We ran DD-PBE0 on HSE06 geometries on an Y–Y defect pair ($\mathrm{Y_{Hf}}$–$\mathrm{Y_{Hf}}$) in monoclinic HfO$_{2}$ (space group #14) (charge -1, spin 1/2, about C1 symmetry, nucleus: O with 2 Hf at 1.99 to 2.12 Å and 1 Y at 2.17 Å, 2.9 Å from the atom with the most spin) (remark: a lower, rearranged state exists) and found that its Fermi contact hyperfine coupling a$_{iso}$ of ¹⁷O is -5.98 MHz, its ¹⁷O anisotropic hfi parameter (A∥ − a)/2 is -5.32 MHz, its C$_{Q}$(¹⁷O) is -1.21 MHz and its spin density integrated over the atom's Voronoi cell is 0.029 electrons.
We ran RPBE//rev-vdW-DF2 on chd* → cyclo[CH$_{2}$CHCHCHCHCH]* + H* over molybdenum (110) precovered with 8.0 chlorine atoms per nm² (1.12 nm² cell, chd: 1,3-cyclohexadiene) (remark: the barrier may be too low, as DFT didn't follow the whole path; the reactant is unbound in this method, so this means little) and found that its activation energy from the adsorbed reactant is 1.84 eV.
When the etch step *Ga + *AsH2 + HBr(g) → *Ga-Br + AsH3(g) (HBr turning AsH2 into AsH3, with its Br going to Ga; once the site has reacted with 2 HBr) on clean In$_{0.5}$Ga$_{0.5}$As(110) surface (computational cell spanning 1.46 nm² in the surface plane) is calculated with RPBE//r2SCAN+rVV10 (remark: not checked against measurements; other bonds change too; the alloy is an ordered stand-in), the energy of the separated products relative to the separated reactants for the best site found is -1.08 eV.
When the reaction of [Mo(OH)$_{4}$(H$_{2}$O)$_{2}$] with C$_{2}$H$_{2}$O$_{4}$ in water to give [Mo(C$_{2}$O$_{4}$)(OH)$_{2}$(H$_{2}$O)$_{2}$] and 2 H$_{2}$O (ligand, in any protonation state: oxalate) is calculated with r2SCAN-D4/SMD//B3LYP-D4 with 12 explicit outer waters (remark: not checked against measurements, and ωB97M-V/SMD's mean absolute error on binding constants is 2.5 log units), the log_10 K (25 °C) is 10.6.
When the Mo/o-HfO$_{2}$/Mo stack in short circuit ((001)-oriented Pca2_1 film, (110)-oriented metal) (8 cation planes thick, bcc Mo strained to fit the film, abrupt single-domain model, polarization counted from cubic fluorite, with 1/2 O removed and 1/2 N added for each outermost cation at its top interface, polarized away from the top interface) is calculated with TASK on r2SCAN+rVV10 geometries (remark: the same calculation in HSE06 missed its lab check), the conduction-band offset from the electrode Fermi level (P away from the interface) is 2.57 eV, the electron SBH at the interface on the head side of the polarization vector is 2.86 eV, the hole barrier height for polarization directed away from the interface is 3.28 eV and the p-type Schottky barrier with polarisation pointing towards the interface is 2.99 eV.
We ran DD-RSH-CAM on Nb on the Sc site in cubic Sc$_{2}$O$_{3}$ (space group #206) (lattice site of multiplicity 8 and Wyckoff letter a, bonded to 6 O, bond lengths averaging 2.12 Å) and found that its nearest-neighbour Nb–O distance, charge state -1 is 2.25 Å, its displacement of Nb from the lattice site in charge state -1 is 0.00 Å, its nearest-neighbour Nb–O distance, charge state -2 is 2.20 Å and its displacement of Nb from the lattice site in charge state -2 is 0.24 Å.
We ran CCSD(T)//ωB97X-D3(BJ) on the protonolysis reaction Rh(CH$_{2}$CHCH$_{2}$)(CO)$_{2}$(g) + CH$_{3}$SH(g) → Rh(CH$_{3}$S)(CO)$_{2}$(g) + CH$_{3}$CHCH$_{2}$(g) (remark: the same calculation in ωB97M-V missed its lab check on transition metals' reaction enthalpies) and found that its enthalpy change of the reaction at 298 K is 33.3 kJ/mol.
When the reaction Rh(hfac)(CO)2* → Rh(CO)2* + hfac* on Rh(111) precovered with 5.7 NH per nm² (1.57 nm² cell, hfac: hexafluoroacetylacetonate) is calculated with harmonic transition-state theory on optB88-vdW//rev-vdW-DF2 (remark: the same calculation in rev-vdW-DF2 missed its lab check on clean surfaces' barriers; the barrier may be too high, as the path starts above the reactants' lowest state; may be too fast, as any rise to the separated fragments isn't counted), the log10 k$_{fwd}$ (s⁻¹) at 200 °C is -12.5, the log10 k$_{fwd}$ (s⁻¹) at 300 °C is -8.0, the log10 k$_{fwd}$ (s⁻¹) at 400 °C is -4.7 and the log10(reaction probability per collision from the gas) at 300 °C, site blocking by the layer ignored is -1.4.
When the reaction O-AlMe(OiPr)* + H2O → O-Al(OH)(OiPr)* + CH4 (co-reactant's ligand exchange; following O-H* + AlMe2(OiPr) → O-AlMe(OiPr)* + CH4; the grafted Al is bonded to one O and one OH of the surface) on hydroxylated h-La$_{2}$O$_{3}$(0001) with 10.0 OH/nm² (cell cross-section 1.20 nm² parallel to the surface) is calculated with r2SCAN+rVV10, the ΔZPE‡ (transition state minus adsorbed state) is -0.08 eV, the difference in zero-point energy between the transition state and the separated reactants is 0.02 eV, the ΔZPE_ads before reaction is 0.10 eV and the ZPE contribution to the overall reaction energy, with reactants and products both at infinite separation is 0.05 eV.
When the band of the skeletal bend at CH bonded to two C and Hf (mixed with the skeletal bend at C bonded to three C and Hf; Hf-C stretch of C bonded to three C and Hf; the 3rd highest in wavenumber of 3 such; 2 modes per cell) at the reacting site after the step O-H* + Hf(MeCp)2Me(OMe) → O-Hf(MeCp)2Me* + MeOH on hydroxylated α-cristobalite SiO$_{2}$(101) (single silanols, 4.9 OH/nm²) (cell covering 1.6 square nanometres) is calculated with rev-vdW-DF2 (remark: not checked against measurements; the product may have lower forms), the I$_{IR}$ per cell (E ⊥ surface) is 1.4 km/mol.
We ran optB88-vdW//rev-vdW-DF2 on CH$_{2}$CHCH on Al-terminated Ni$_{2}$Al$_{3}$(10$\bar{1}$1) (remark: the same calculation in rev-vdW-DF2 missed its lab check) and found that its formation energy (reference species: CH$_{4}$(g), H$_{2}$(g)) is 2.08 eV.
We ran optB88-vdW//rev-vdW-DF2 on the reaction MoO2Br2(g) + 5 Si2Cl6(g) + 2 H2(g) → MoSi2(s) + 1/2 SiBr4(g) + 15/2 SiCl4(g) + 2 H2O(g) (remark: this method missed its lab check, putting depositions too far uphill) and found that its ZPE-uncorrected reaction energy (electronic energies only) is -1.82 eV, its Δ$_{r}$G at 200 °C, p$_{i}$ = 1 bar for every gas is -2.50 eV, its Δ$_{r}$G at 300 °C, p$_{i}$ = 1 bar for every gas is -2.68 eV and its Δ$_{r}$G at 400 °C, p$_{i}$ = 1 bar for every gas is -2.84 eV.
When interstitial Cl in RhSi (space group Pnma) (most stable site, Cl takes a site of Si and pushes that atom out, Cl next to 4 Rh and 3 Si, host Si displaced off the lattice sites, Cl taken from HCl with release of H2) is calculated with r2SCAN (remark: not checked against measurements), the heat of solution without zero-point correction is 5.95 eV and the ZPE-corrected solution energy is 5.95 eV.
When polar orthorhombic (Pca21) Hf0.5Zr0.5O2 with Zn on 3.12% of the cation sites and W on 3.12% of the cation sites (stress-free, one quasi-random Hf15Zr15ZnWO64 cell, uniform polarization reversal with the polar and spacer layers swapping roles) is calculated with LDA (remark: not checked against measurements), the end-point energy difference of the switching path (final minus initial) at fixed dopant arrangement is -0.8 meV per formula unit and the c-axis spontaneous polarization, half the polarization change on switching is 55.8 μC cm⁻².
When a random O atom in amorphous ternary oxide containing gallium and zinc in a mole ratio of 1 to 5 (no defects) is calculated with r2SCAN with half a core hole (remark: such values missed their lab check; a learned potential made the glass), the site-averaged oxygen K-edge X-ray absorption onset for the 22 atoms bound to 1 gallium and 3 zinc (taken at 0.25 Mb after 1 eV broadening and calibration to the experimental peak of ZnO) is 532.34 eV, the O K-edge onset for O bonded to 4 Zn (σ = 0.25 Mb, 1 eV broadening, calibrated to expt. ZnO peak, avg. of 24 sites) is 531.95 eV, the center of gravity of the O K-edge absorption from 528 to 548 eV (mean of 56 sites, 1 eV broadening, energy scale calibrated to the measured ZnO peak) is 538.92 eV, the center of gravity of the O K-edge absorption spectrum between 528 and 548 eV (broadened by 1 eV, calibrated against the measured peak of ZnO, lowest of 56 sites) is 538.36 eV, the O K-edge absorption centroid (528–548 eV, 1 eV broadening, calibrated to the measured ZnO peak, maximum over 56 sites) is 539.50 eV and the 1σ width of the distribution of O K-edge spectral centroids over 56 absorbing sites is 0.26 eV.
When one impact of a neutral 5 eV Cl atom on NH$_{2}$/NH-terminated amorphous Si$_{3}$N$_{4}$ after structural rearrangement (along the surface normal, aiming point 0.1 Å from the uppermost Si atom, trajectory missing H 0.7 Å above the top by 0.60 Å and N at the top by 0.66 Å, 0 K slab, depth d > 0 below the host's highest atom, d < 0 above it) is calculated with r2SCAN molecular dynamics (remark: the total energy wasn't well conserved; one trajectory, not a mean; a learned potential made the glass), the ΔE$_{pot}$ at 99.2 fs is 2.90 eV, the ΔE$_{pot}$ at 115.4 fs is 2.73 eV, the ΔE$_{pot}$ at 156.1 fs is 1.00 eV, the ΔE$_{pot}$ at 196.1 fs is 1.52 eV, the ΔE$_{pot}$ at 236.7 fs is 0.97 eV and the ΔE$_{pot}$ at 277.3 fs is 1.36 eV.
We ran r2SCAN+rVV10//rev-vdW-DF2 on CHOH* dissociation to COH* + H* on the (110) face of Al-terminated D0₂₃ (ZrAl3-type) ZrAl$_{3}$ (remark: not checked against measurements) and found that its reaction energy relative to isolated adsorbed species, without coadsorbate interactions is 0.45 eV.
We ran PBEsol on r2SCAN geometries on V-for-W substitution in amorphous Ta$_{40}$W$_{35}$Si$_{25}$ (mean of the per-site values) (remark: not checked against measurements; a learned potential made the glass; only 2 sites gave a value; sites were chosen for an easy hop of the host's atom) and found that its E$_{b}$(solute–V_W), neighbouring pair, positive for attraction is 0.05 eV.
When the etch step FNO(g) → F (held as an anion, near the surface but with no covalent bond to it) + NO (near the surface, with no covalent bond to it), with none of the surface's bonds parted, where the NO is held as a cation (the first reaction of FNO near the Si-Si back bond of (*Si)2(*SiCl)SiCl) on Si(100)-(2×1), with one Cl on each dimer atom (1.18 nm² cell) is calculated with transition-state theory on r2SCAN+rVV10 (remark: this method missed its lab check on barriers; a lower path may exist; another bond may react more easily; the saddle may be that of another motion), the decadic logarithm of the barrier-crossing frequency per vacant site in s⁻¹ from the gas at 1 Torr and 25 °C is 3.7, the decadic logarithm of the barrier-crossing frequency per vacant site in s⁻¹ from the gas at 1 Torr and 250 °C is 2.8 and the decadic logarithm of the barrier-crossing frequency per vacant site in s⁻¹ from the gas at 1 Torr and 600 °C is 2.6.
When an O atom (bonded to 4 In; 2.97 Å from the defect) at an O vacancy holding one H (charge -1; as H on metal; the missing O was bonded to 3 In and 1 Zn; nearest metals In at 1.6 Å, In at 2.0 Å, Zn at 2.1 Å, In at 2.7 Å and In at 3.4 Å) in In-Ga-Zn oxide (amorphous, 5:1:3 metal atomic ratio) is calculated with LAK on r2SCAN geometries (remark: such values missed their lab check; a learned potential made the glass; it may ionize in a larger cell; metals trap two of the electrons, and in HSE06 such forms are almost never as stable as charge +1), the ¹⁷O quadrupolar coupling constant C_Q is 2.71 MHz.
When the gas-phase ligand exchange PtH2(MeCp)(CH3) + BH3 → PtH3(MeCp) + BH2CH3 is calculated with PBE0-D3(BJ)//ωB97X-D3(BJ) (remark: not checked against measurements), the ΔH‡(298 K) relative to separated reactants on the singlet surface is 47.3 kJ/mol.
When an O atom (bonded to 1 Ga and 3 Zn; 2.75 Å from the defect) at an O vacancy holding one H (charge -1; as H on metal; the missing O was bonded to 4 Zn; nearest metals Zn at 1.8 Å, Zn at 1.8 Å, Zn at 2.0 Å, Zn at 2.2 Å and Ga at 3.1 Å) in amorphous ternary oxide containing gallium and zinc in a mole ratio of 1 to 2 is calculated with r2SCAN (remark: such values missed their lab check; a learned potential made the glass; it may ionize in a larger cell; metals trap two of the electrons, and in HSE06 such forms are almost never as stable as charge +1), the ¹⁷O quadrupolar coupling constant C_Q is -2.95 MHz and the quadrupolar asymmetry is 0.49.
We ran r2SCAN on La on Hf's site next to a vacancy of O in HfSiO4 (space group I41/amd) (charge +1) and found that its average partial charge from Bader analysis of 4 oxygen atoms 3.3 Å away from the defect center is -1.48 e, its Bader effective charge of an individual Si atom at a distance of 3.4 Å from the defect center is 3.16 e, its Bader effective charge of an individual O atom at a distance of 3.5 Å from the defect center is -1.52 e, its Bader effective charge of an individual O atom at a distance of 4.9 Å from the defect center is -1.46 e, its Bader effective charge of an individual O atom at a distance of 5.1 Å from the defect center is -1.61 e and its Bader effective charge of an individual Si atom at a distance of 6.2 Å from the defect center is 3.19 e.
We ran r2SCAN+rVV10 on polar orthorhombic (Pca21) ZrO2 with Al on 6.25% of the cation sites and compensating vacancies on 1.56% of the O sites, with the dopants filling adjacent cation planes in turn, normal to the polar phase's c axis (stress-free, Zr30Al2O63 cell, uniform polarization reversal with oxygen crossing the cation planes, through Pbcm) (remark: this method missed its lab check; real films switch at far lower fields) and found that its forward-switching intrinsic E$_{c}$, from the steepest gradient of the energy–polarization path is 10.2 MV/cm and its intrinsic E$_{c}$ from the steepest slope of the path (backward) is 10.2 MV/cm.
When a Cl atom (bonded to Ta) of intact adsorbed TaCl5 on bare Ru(0001) slab (coverage 0.99 × 10¹⁴ cm⁻²) is calculated with RPBE ΔSCF on r2SCAN+rVV10 geometries (remark: not checked against measurements; a charge-transfer final state, so the main line may lie higher), the ΔE$_{B}$(Cl 2p3/2) + Φ(adsorbate-free surface), relative to the average over 5 Cl bonded to Ta in gaseous TaCl$_{5}$ is -3.17 eV.
We ran HISS on interstitial N in ordered Hf$_{0.5}$Zr$_{0.5}$O$_{2}$ (space group #7) (spin-polarized, total moment 0 μB at charge state +5 and 1 μB at charge state +4, not the lowest-energy structure but a metastable one at charge state +5) (remark: a lower electronic state was found; one charge is never the lowest (negative U); an unsure charge correction; a lower structure may be missing; the host also self-traps holes; such values missed their lab check) and found that its vertical photoionisation energy for hole release from charge state +5 is 2.27 eV.
When a shorted capacitor of wurtzite Al0.86Sc0.14N (0001) between Mo-ended MoN(0001) electrodes (8 cation planes thick, ordered alloy with zigzag chains of the rarer cation, NiAs-type MoN strained to fit the film, abrupt single-domain model, planes counted from the interface that the polarization points away from) is calculated with r2SCAN+rVV10 (remark: not checked against measurements), the out-of-plane polar cation–anion displacement in cation layer 7 is 0.57 Å and the out-of-plane polar cation–anion displacement in cation layer 8 is 0.61 Å.
When the ligand transfer F* + SiCl3(CH3) → Cl* + SiFCl2(CH3), which hands Cl to a top Zr atom (originally bonded to 6 F) on β-ZrF4(-111) (1.80 nm² cell) is calculated with r2SCAN+rVV10 (remark: not checked against measurements), the adsorption energy of the reactant in the initial state, negative when bound is -0.62 eV, the net reaction energy including product desorption, relative to the separated reactants is -0.25 eV, the reaction energy to the adsorbed products, referenced to the separated reactants, excluding desorption is -0.90 eV and the product desorption energy is 0.65 eV.
When interstitial silicon near the interface of SiO$_{2}$ on Si$_{3}$N$_{4}$ (6.6 Å into the amorphous Si3N4 from interface 2, bonded to 4 N at charge +4, bonded to 1 H + 2 N + 1 Si at charge -2, Fermi level at the VBM of amorphous Si3N4, against Si) is calculated with HISS (remark: one site in one model; includes a wider rearrangement of the stack; its rebonding leaves an atom further out short of a bond; the defect moves or rebonds away from this site; not converged with the cell's size; not checked against measurements), the E$_{form}$(q = +4) is -7.26 eV.
We ran HSE06 on r2SCAN+rVV10 geometries on MoSe$_{2}$ (2H polytype, P63/mmc) containing 6.7×10²⁰ Re atoms per cm³ on 4.17% of its Mo lattice sites (bulk layered structure, periodically repeated neutral impurities, r2SCAN+rVV10 lattice of the pure host, spin-orbit coupling not included) (remark: this method missed its lab check) and found that its rigid-band electron optical effective mass of the undoped host at equal carrier density is 0.623 m_e and its rigid-band unscreened plasma energy of the pristine host at equal electron density is 1.22 eV.
We ran r2SCAN ΔSCF on a Ga atom (with a share of the trapped electrons; neighbours O at 1.89, 2.05 and 2.08 Å; H at 2.08 Å; nearest metal Ga at 2.77 Å; 1.44 Å from the defect) at an O vacancy holding one H (charge -1; as H on metal; the missing O was bonded to 4 Ga; nearest metals Ga at 1.4 Å, Ga at 1.8 Å, Ga at 2.3 Å, Ga at 2.5 Å and Ga at 3.3 Å) in amorphous In-Ga oxide (In:Ga = 1:5) (remark: not checked against measurements; a learned potential made the glass; it may ionize in a larger cell; metals trap two of the electrons, and in HSE06 such forms are almost never as stable as charge +1; without the cell's charged background, about 0.2 eV higher per unit of positive charge) and found that its E$_{B}$(Ga 2p) − ⟨E$_{B}$(Ga 2p, defect-free film)⟩ is -0.79 eV.
We ran PBEsol + non-self-consistent spin-orbit coupling on rescaled r2SCAN geometries on an isolated 1.73 nm thick (010) slab of ZrSi$_{2}$ (space group #63) (slab of 11 atomic planes cleaved to leave Si 2.14 Å above the underlying Zr plane on each face, conduction along [100] at 300 K) (remark: not checked against measurements) and found that its ballistic conductance per unit width is 11.6 G₀/nm, its Sharvin conductance per unit cross section G$_{Sh}$/A is 0.522 ×10¹⁵ S/m², its bulk-normalized ballistic conductance per area is 1.54 and its relative conductivity σ/σ$_{bulk}$ (constant-τ approximation, same τ for both) is 1.20.